Simulation summary

Formula	Space group	Case	Method	Remark	Result
additional tungsten atom in the amorphous LaAlO3 matrix	-	for q = 0, averaged over cells with only the lowest-energy site of each counted	r2SCAN	this method missed its lab check; a learned potential made the glass	d_NN of W 1.83 Å
Ni	Fm-3m	W on Ni's site at the 1/2⟨110⟩ edge dislocation, dislocation with b = 1/2⟨110⟩ lying along ⟨112⟩ in the (111) slip plane, defect–image distance 8.7 Å along the line	RPBE	-	W nearest-neighbour distance in bulk 2.53 Å; Löwdin charge of W in the bulk -0.10 e; Hirshfeld μ(W), bulk site 0.17 μB